DFT results

According to optB88-vdW, spessartine (Mn$_3$Al$_2$Si$_3$O$_{12}$) has an incompressibility of 166 GPa. As measured, Mn3Al2Si3O12 (Ia-3d) has a bulk modulus of 171.8 GPa (spessartine, powder, static compression XRD).